First-principles data

zinc-blende AlAs [F-43m], H on As's site / DD-RSH-CAM (remark: a charge may not be stable) / lowest thermodynamically stable charge state -2 e
Zn2SnO4 [P4122], Au on Zn's site, on the 4c site with 4 O neighbours at a mean 1.99 Å / DD-RSH-CAM (remark: a further charge may be stable; this method missed its lab check) / lowest thermodynamically stable charge state -1 e
ordered Hf0.5Zr0.5O2 [Cmmm], La substituting for Hf (La_Hf) / DD-RSH-CAM (remark: a lower state may be missing; a further charge may be stable; this method missed its lab check) / lowest thermodynamically stable charge state -1 e
monoclinic diarsenic triselenide [P21/c], interstitial Ti (Ti_i) / r²SCAN+rVV10 with HSE06 band edges (remark: a lower state may be missing) / lowest thermodynamically stable charge state -2 e
trigonal yttrium oxide fluoride, S substituting for O (S_O) / HSE06 (remark: a further charge may be stable; a charge may not be stable; the carriers may be the host's own) / lowest thermodynamically stable charge state -3 e
2H-tungsten(IV) selenide, Er substituting for W (Er_W) / HSE06 (remark: a charge may not be stable; not checked against measurements) / lowest thermodynamically stable charge state -3 e
wurtzite ZnO [P63mc], Pt on Zn's site / r²SCAN with HSE06 band edges / lowest thermodynamically stable charge state -1 e
hexagonal lanthanum sesquioxide, vanadium substituting for La / HSE06 (remark: a charge may not be stable; this method missed its lab check) / lowest thermodynamically stable charge state -3 e
ferroelectric lithium metatantalate [R3c], Ga substituting for Ta (Ga_Ta) / DD-RSH-CAM (remark: a further charge may be stable) / lowest thermodynamically stable charge state -2 e
zinc-blende InP [F-43m], interstitial Ti / HSE06 (remark: a lower state may be missing; a further charge may be stable; this method missed its lab check) / lowest thermodynamically stable charge state 0.00 e
carbon (C) [Fd-3m], substitutional Pt impurity (Pt_C) / DD-RSH-CAM (remark: a charge may not be stable) / lowest thermodynamically stable charge state -2 e
wurtzite beryllium monoxide [P63mc], Cu substituting for Be (Cu_Be) / r²SCAN with HSE06 band edges (remark: a charge may not be stable; this method missed its lab check) / lowest thermodynamically stable charge state -3 e
wurtzite aluminium nitride, interstitial Ni (Ni_i) / DD-RSH-CAM (remark: a lower state may be missing; a charge may not be stable; this method missed its lab check) / lowest thermodynamically stable charge state -2 e
beta-trisilicon tetranitride, Se substituting for N (Se_N), on the 2c site with 3 Si neighbours at a mean 1.73 Å / DD-RSH-CAM (remark: this method missed its lab check) / lowest thermodynamically stable charge state -1 e
ordered Sc0.125Al0.875N [Cm], C substituting for N (C_N), an ordered alloy, on the 4b site with 3 Al + 1 Sc neighbours at a mean 1.91 Å / DD-RSH-CAM (remark: a further charge may be stable; this method missed its lab check) / lowest thermodynamically stable charge state -1 e
rhombohedral diantimony tritelluride [R-3m], C substituting for Sb (C_Sb) / DD-RSH-CAM (remark: this method missed its lab check) / lowest thermodynamically stable charge state -1 e
c-boron nitride, Cl substituting for N (Cl_N) / HSE06 (remark: a charge may not be stable) / lowest thermodynamically stable charge state -2 e
rutile MgF2 [P42/mnm], W on Mg's site / r²SCAN with HSE06 band edges (remark: a charge may not be stable; a further charge may be stable) / lowest thermodynamically stable charge state -2 e
α-AlF3 [R-3c], interstitial N / HSE06 (remark: a lower state may be missing; the guest may have taken a host atom's site; a further charge may be stable; this method missed its lab check) / lowest thermodynamically stable charge state -3 e
ZrO2 [P42/nmc], interstitial Ar / HSE06 (remark: a lower state may be missing; the carriers may be the host's own; a charge may not be stable; a further charge may be stable; this method missed its lab check) / lowest thermodynamically stable charge state -1 e
ferroelectric LiNbO3 [R3c], interstitial Al / HSE06 (remark: a lower state may be missing; a further charge may be stable; this method missed its lab check) / lowest thermodynamically stable charge state 0.00 e
2H-molybdenum(IV) selenide [P63/mmc], Br substituting for Se (Br_Se) / HSE06 (remark: a charge may not be stable; this method missed its lab check) / lowest thermodynamically stable charge state -1 e
rhombohedral barium metatitanate, B substituting for O (B_O) / r²SCAN with HSE06 band edges (remark: a charge may not be stable; the carriers may be the host's own; a further charge may be stable) / lowest thermodynamically stable charge state -3 e
CdI2-type hafnium(IV) sulfide, Sn substituting for S (Sn_S) / DD-RSH-CAM (remark: a further charge may be stable; a charge may not be stable) / lowest thermodynamically stable charge state -2 e